Simulation summary

reaction [Co(H2O)6]²⁺ + CH3O3S⁻ ⇌ [Co(CH3O3S)(H2O)5]⁺ + H2O in aqueous solution, ligand, in any protonation state: methanesulfonate; ωB97M-V/SMD//B3LYP-D4 with 12 explicit outer waters (remark: this method missed its lab check; the method's mean absolute error on like measurements is 1.8 log units); log₁₀ K_bind (25 °C): 3.0; standard Gibbs free energy change for the reaction at 25 °C: -16.8 kJ mol⁻¹
AlMe3 adsorbed on bare Si(100), with buckled dimers (p(2×2)), coverage 0.85 per nm², reacted: split into AlC2H6 (on Si) and CH3 (on Si), 1 Al-C bond opened; ωB97M-V//r2SCAN+rVV10 (remark: the same calculation in r2SCAN+rVV10 missed its lab check); reactive adsorption energy (against half a free Al2Me6 molecule): -2.30 eV